Calculated properties

Within HSEsol, Ag₄CuCd₇In₄Se₁₅I [P1, triclinic] is found to have an enthalpy of formation of -0.59 eV per atom. AlV₂Se₄ [P2₁/m, monoclinic] was studied in r2SCAN+rVV10, where its volume equals 21.2 Å3/atom. B₂CS [I-42d, tetragonal] was studied in the study of doping limits (r2SCAN, against HSE06's band edges), where its n-type dopability limit below the conduction-band minimum (CBM) equals 0.27 eV and its p-type dopability limit above the valence band edge equals -0.30 eV. B₂F₄ [P2₁/c, monoclinic] was studied in DD-r2SCANH, where its theoretical bandgap equals 10.68 eV. Within r²SCAN, La₂Si₂O₇(012) surface [P2₁/m, monoclinic] is found to have a γ_surf of 0.97 J/m^2. Hf10TaNbSi20As4 [P-1] was studied in r²SCAN, where its mass density equals 8.19 g/cm^3, its decomposition energy ΔE_d (compound minus competing phases) equals 28 meV/atom, its cohesive energy per atom equals 5.68 eV per atom and its total DOS at the Fermi energy equals 0.16 per eV per atom. Within r2SCAN+rVV10, the H interstitial (Hᵢ) in BiInTe₂ [R-3m, rhombohedral] is found to have a single-atom hydrogen binding energy in the host of -1.05 eV and an effective volume of one added hydrogen atom of -1.5 Å3. Within r2SCAN+rVV10, Os₂VGe(110) surface [Fm-3m, cubic] is found to have a γ_surf of 2.38 J/m^2. KPt₂B [P4/mmm, tetragonal] was studied in r2SCAN+rVV10, where its magnetization M equals 0.00 μB/atom. double perovskite Ba₂DyTaO₆ [I4/m, tetragonal] was studied in DD-RSH-CAM (remark: 4f levels left out), where its theoretical bandgap equals 6.29 eV. Ag3ReO4Te [P213] was studied in an optimally tuned hybrid (PBE-based, with a spin-orbit correction), where its theoretical energy difference ΔE_g between the smallest direct and fundamental band gaps using the optimally tuned (OT) hybrid equals 0.14 eV. Within r2SCAN+rVV10, CuHgBeGaTe₄(100) surface [I-4, tetragonal] is found to have a γ_surf of 0.63 J/m^2.